Simulation summary

An O atom (bonded to 2 In, 1 Ga and 1 Zn; 3.90 Å from the defect) at an O vacancy holding one H (charge -1; as H on metal; the missing O was bonded to 2 In and 1 Ga; nearest metals In at 1.9 Å, In at 2.1 Å, Ga at 2.9 Å, In at 3.1 Å and Ga at 3.2 Å) in amorphous In-Ga-Zn oxide (In:Ga:Zn = 4:2:3) was studied in HSE06 on r²SCAN geometries (remark: such values missed their lab check; a learned potential made the glass; it may ionize in a larger cell; metals trap two of the electrons, and in HSE06 such forms are almost never as stable as charge +1; includes a lasting rearrangement of the glass), where its quadrupole coupling C_Q of ¹⁷O equals 2.51 MHz.